Calculated properties

(101)-oriented alpha-cristobalite SiO2 with 4.9 Q3 Si-OH surface sites per nm², band of the symmetric Ru-C stretch of C bonded to O and Ru (one mode per cell) at the reacting site after the step O-H* + RuCpEt(CO)2 → O-Ru(C5H5)(CO)2* + C2H6, computational cell 1.6 nm² in area by r²SCAN+rVV10 (remark: not checked against measurements; the product may have lower forms; less sure, as it couples to atoms that were held) => integrated IR absorption intensity per cell, polarised along the surface normal 0.0 km/mol